MgPb2SnS4 [C2/m]
functional: HSE06
calculated energy gap: 0.76 eV

In6N2P3Sb [Pm], biaxially strained by +1% in the (010) plane
functional: r2SCAN-L
calculated energy gap: 0.00 eV